Calculated properties

According to r²SCAN, the (110) surface of Cs2YAgF6 (Fm-3m) (10.0 Å film) has a VBM depth below vacuum of 6.01 eV.

At the r²SCAN level, the (10-10) surface of wurtzite AlP (P63mc) (13.4 Å film) shows a VBM depth below vacuum of 5.90 eV.

At the GGA-PBE level, a sheet of Br1 Cl5 Pb3 shows a VBM depth below vacuum of 7.25 eV.

At the r²SCAN level, a Bi1 Nb1 O8 Si2(1 0 0) slab (I-4m2) (10.2-Å-thick slab) shows a VBM depth below vacuum of 6.68 eV.

According to rev-vdW-DF2, an Al2 As2 Ga1 P1(11-20) slab (P3m1) (4.0-Å-thick slab) has a VBM depth below vacuum of 5.78 eV.

According to PBE0@PBE, an Al1 Ga1 N2(0 1 0) slab (Pmc21) (16.3-Å-thick slab) has a VBM depth below vacuum of 7.11 eV.

According to GGA-PBEsol, a Ge1 O4 Si1(1 0 0) slab (Cmmm) (15.2-Å-thick slab) has a VBM depth below vacuum of 7.96 eV.

At the r2SCAN+D4 level, the (100) surface of Cd2ZnS2Se (I-4m2) (6.1 Å film) shows a VBM depth below vacuum of 5.83 eV.

At the GGA-PBE level, a Ca1 Mo1 O4(0 0 1) slab (I41/a) (11.1-Å-thick slab) shows a VBM depth below vacuum of 7.31 eV.

At the r²SCAN level, a Cd1 Hg1 Mg1 Te3(0 1 0) slab (Imm2) (4.6-Å-thick slab) shows a VBM depth below vacuum of 5.61 eV.

At the GGA-PBEsol level, an As1 B2 N1(0 1 0) slab (C2/m) (6.6-Å-thick slab) shows a VBM depth below vacuum of 5.09 eV.

At the optB88-vdW level, a sheet of Hf3 Se8 Zr1 (P2/m) (1-layer-thick film) shows a VBM depth below vacuum of 5.77 eV.

According to HSE06@PBE, a sheet of Ge2SSe has a VBM depth below vacuum of 4.43 eV.

According to rev-vdW-DF2, a sheet of B1 N1 (P-6m2) (3 monolayers) has a VBM depth below vacuum of 5.95 eV.

At the HSE06@PBE level, a sheet of O2 Sn1 (P63mc) (5 monolayers) (remark: doubtful) shows a VBM depth below vacuum of 9.60 eV. In experiments on O2 Sn1 (P42/mnm), the ionisation energy is 7.9 eV (valence band maximum relative to vacuum).

According to HSE06@PBE, a sheet of In4 S1 Se3 (Cm) (1-layer-thick film) (remark: doubtful) has a VBM depth below vacuum of 6.50 eV.